Computed values

1. La₃AsS₃ (R3c, rhombohedral): a search for surface states (r2SCAN+rVV10) calculated surface band gap 1.15 eV